Simulation summary

N on O's site in a stack of monoclinic ZrO2(010) between TiN(001) electrodes with 5.5 more O per nm², 7.3 Å from the electrode's outer plane at interface 1, in the monoclinic ZrO2, at a site bonded to 3 Zr, 9.2×10¹³ per cm² / r²SCAN (remark: one site in one model; not checked against measurements) / defect formation energy for electrons exchanged with the electrode Fermi level, with respect to N$_{2}$ and O$_{2}$ molecules 4.15 eV
an O vacancy in a stack of orthorhombic Hf0.5Zr0.5O2 between TiN(111) electrodes with 5.6 more O per nm², 1.3 Å from the electrode's outer plane at interface 2, at a site bonded to 3 Ti + 1 Zr, 6.3×10¹³ per cm² / LAK (remark: one site in one model; not checked against measurements) / formation energy with E$_{F}$ at the electrode Fermi level, relative to O$_{2}$ molecules 5.72 eV / oxygen scavenging energy of this site, with the O ending as an interstitial in the electrode interior (negative = favorable) 7.19 eV / scavenging energy for moving this site's O into an existing N vacancy in the electrode (negative = favourable) 0.88 eV / energy cost of taking O from this site to the nearer interface (negative = energy gain) 1.99 eV
O vacancy in an W(110)–a-HfO$_{2}$–W(110) sandwich containing 6.2 surplus O atoms per nm², 1.4 Å from the electrode's outer plane at interface 2, at a site bonded to 1 Hf + 3 W, 8.8×10¹³ per cm² / LAK (remark: one site in one model; not checked against measurements) / formation energy with E$_{F}$ at the electrode Fermi level, relative to O$_{2}$ molecules 4.76 eV / oxygen scavenging energy of this site, with the O ending as an interstitial in the electrode interior (negative = favorable) 5.24 eV / energy cost of taking O from this site to the nearer interface (negative = energy gain) 0.49 eV
Nb_Hf in the TiN(001)–m-HfO$_{2}$(010)–TiN(001) capacitor stack, 3.1 Å from the electrode's outer plane at interface 1, in the monoclinic HfO2, at a site bonded to 7 O, 9.4×10¹³ per cm² / r²SCAN (remark: one site in one model; includes another atom's leaving its site; includes a wider rearrangement of the stack; not checked against measurements) / formation energy at the electrode's Fermi level (against bcc Nb and hcp Hf) 3.04 eV
interstitial O in a stack of amorphous Al2O3 between Mo(110) electrodes with 6.2 more O per nm², 1.4 Å from the electrode's outer plane at interface 1, 8.9×10¹³ per cm² / GGA-PBEsol (remark: one site in one model; the defect moves or rebonds away from this site; not checked against measurements) / formation energy with E$_{F}$ at the electrode Fermi level, relative to O$_{2}$ molecules -4.71 eV
O interstitial in a stack of amorphous HfO$_{2}$ between two TaN(001) electrodes, 6.6 Å from the electrode's outer plane at interface 1, in the amorphous HfO2, 8.0×10¹³ per cm² / r²SCAN (remark: one site in one model; the defect moves or rebonds away from this site; includes a wider rearrangement of the stack; only one void was searched; not checked against measurements) / formation energy with E$_{F}$ at the electrode Fermi level, relative to O$_{2}$ molecules -4.00 eV
vacancy on an O site in a stack of m-HfO$_{2}$(001) with Ti$_{3}$AlC(001) electrodes on both sides, 8.7 Å from the electrode's outer plane at interface 1, in the monoclinic HfO2, at a site bonded to 3 Hf, 7.5×10¹³ per cm² / HSE (remark: one site in one model; includes a false magnetism of the electrode; far spins add noise; not checked against measurements) / formation energy with E$_{F}$ at the electrode Fermi level, relative to O$_{2}$ molecules 6.58 eV / oxygen scavenging energy of this site, with the O ending as an interstitial in the electrode interior (negative = favorable) 2.59 eV / scavenging energy for moving this site's O into an existing C vacancy in the electrode (negative = favourable) 1.32 eV / energy cost of taking O from this site to the nearer interface (negative = energy gain) 1.22 eV
interstitial N in a stack of amorphous SiO$_{2}$ between W(110) electrodes with 1.8 more O per nm², 1.3 Å from the electrode's outer plane at interface 1, 8.8×10¹³ per cm² / r²SCAN (remark: one site in one model; not checked against measurements) / formation energy with E$_{F}$ at the electrode Fermi level, relative to N$_{2}$ molecules -1.71 eV
interstitial O in a stack of amorphous Al$_{2}$O$_{3}$ between W(110) electrodes with 6.2 more O per nm², 1.4 Å from the electrode's outer plane at interface 1, 8.8×10¹³ per cm² / HSE (remark: one site in one model; not checked against measurements) / formation energy with E$_{F}$ at the electrode Fermi level, relative to O$_{2}$ molecules -4.18 eV
O-for-N substitution in the TiN(001)/a-SiO$_{2}$/TiN(001) stack (excess O: 1.7 nm⁻²), in the electrode's outer plane at interface 1, at a site bonded to 5 Ti, 8.6×10¹³ per cm² / HSE (remark: one site in one model; not checked against measurements) / defect formation energy for electrons exchanged with the electrode Fermi level, with respect to O$_{2}$ and N$_{2}$ molecules -2.18 eV
La on Hf's site in a stack of amorphous HfO2 and amorphous SiO2 between TiN(001) electrodes with 1.7 more O per nm², 2.9 Å from the electrode's outer plane at interface 1 (with the amorphous HfO2), at a site bonded to 1 N + 6 O, 8.6×10¹³ per cm² / GGA-PBEsol (remark: one site in one model; includes a wider rearrangement of the stack; not checked against measurements) / energy to form the defect with electrons exchanged at the electrode Fermi level and atoms with dhcp lanthanum and hcp hafnium 0.71 eV
F_O in the Pt(111)/a-Al$_{2}$O$_{3}$/Pt(111) stack, 2.5 Å from the electrode's outer plane at interface 1, at a site bonded to 2 Al + 1 Pt, 9.9×10¹³ per cm² / LAK (remark: one site in one model; run without spin; not checked against measurements) / defect formation energy for electrons exchanged with the electrode Fermi level, with respect to F$_{2}$ and O$_{2}$ molecules -1.01 eV
interstitial H in a stack of amorphous SiO$_{2}$ between Mo(110) electrodes with 1.8 more O per nm², 7.1 Å from the electrode's outer plane at interface 1, in the amorphous SiO2, 8.9×10¹³ per cm² / LAK (remark: one site in one model; includes a wider rearrangement of the stack; only one void was searched; not checked against measurements) / formation energy with E$_{F}$ at the electrode Fermi level, relative to H$_{2}$ molecules 0.82 eV
Cl substituting for O in a TaC(001)/monoclinic HfO$_{2}$(001)/TaC(001) stack, 2.3 Å from the electrode's outer plane at interface 1, at a site bonded to 2 Hf + 1 Ta, 7.5×10¹³ per cm² / GGA-PBEsol (remark: one site in one model; not checked against measurements) / defect formation energy for electrons exchanged with the electrode Fermi level, with respect to Cl$_{2}$ and O$_{2}$ molecules 3.21 eV
F_i in an a-Al$_{2}$O$_{3}$ stack between TaN(001) electrodes with 4.8 O/nm² in excess, 2.0 Å from the electrode's outer plane at interface 1, 8.0×10¹³ per cm² / r²SCAN (remark: one site in one model; not checked against measurements) / formation energy with E$_{F}$ at the electrode Fermi level, relative to F$_{2}$ molecules -3.24 eV
interstitial H in a stack of orthorhombic Hf0.5Zr0.5O2 between W(001) electrodes with 6.0 more O per nm², 8.5 Å from the electrode's outer plane at interface 2, in the orthorhombic Hf0.5Zr0.5O2, 7.5×10¹³ per cm² / LAK (remark: one site in one model; only one void was searched; not checked against measurements) / formation energy with E$_{F}$ at the electrode Fermi level, relative to H$_{2}$ molecules 1.10 eV
an O vacancy in a stack of amorphous SiO2 between Pt(111) electrodes, 8.5 Å from the electrode's outer plane at interface 1, in the amorphous SiO2, at a site bonded to 2 Si, 9.9×10¹³ per cm² / HSE (remark: one site in one model; includes a wider rearrangement of the stack; run without spin; not checked against measurements) / formation energy with E$_{F}$ at the electrode Fermi level, relative to O$_{2}$ molecules 5.37 eV / oxygen scavenging energy of this site, with the O ending as an interstitial in the electrode interior (negative = favorable) 6.05 eV / energy cost of taking O from this site to the nearer interface (negative = energy gain) 3.96 eV
V_N in an a-Al$_{2}$O$_{3}$ stack with TiN(001) electrodes on both sides and 5.2 excess O/nm², 4.3 Å inside the electrode from interface 1, at a site bonded to 6 Ti, 8.6×10¹³ per cm² / GGA-PBEsol (remark: one site in one model; not checked against measurements) / formation energy with E$_{F}$ at the electrode Fermi level, relative to N$_{2}$ molecules 3.00 eV
La_Hf in the Pt(111)/a-HfO$_{2}$/Pt(111) stack, 8.9 Å from the electrode's outer plane at interface 2, in the amorphous HfO2, at a site bonded to 7 O, 9.9×10¹³ per cm² / LAK (remark: one site in one model; includes a wider rearrangement of the stack; run without spin; not checked against measurements) / energy to form the defect with electrons exchanged at the electrode Fermi level and atoms with dhcp lanthanum and hcp hafnium 0.35 eV
an O vacancy in a stack of amorphous SiO2 between Ru(0001) electrodes with 1.1 more O per nm², 2.0 Å from the electrode's outer plane at interface 1, at a site bonded to 1 Ru + 1 Si, 10.5×10¹³ per cm² / HSE (remark: one site in one model; run without spin; not checked against measurements) / formation energy with E$_{F}$ at the electrode Fermi level, relative to O$_{2}$ molecules 3.54 eV / oxygen scavenging energy of this site, with the O ending as an interstitial in the electrode interior (negative = favorable) 4.70 eV / energy cost of taking O from this site to the nearer interface (negative = energy gain) 0.39 eV
an N vacancy in a stack of amorphous SiO2 between TaN(001) electrodes with 4.0 more O per nm², 4.4 Å inside the electrode from interface 1, at a site bonded to 6 Ta, 8.0×10¹³ per cm² / GGA-PBEsol (remark: one site in one model; not checked against measurements) / formation energy with E$_{F}$ at the electrode Fermi level, relative to N$_{2}$ molecules 0.92 eV
interstitial oxygen in a stack of amorphous Ta$_{2}$O$_{5}$ sandwiched between TiN(001) electrodes with 5.2 more O atoms per nm², 2.3 Å inside the electrode from interface 1, 8.6×10¹³ per cm² / HSE (remark: one site in one model; the defect moves or rebonds away from this site; includes a wider rearrangement of the stack; not checked against measurements) / formation energy with E$_{F}$ at the electrode Fermi level, relative to O$_{2}$ molecules 0.23 eV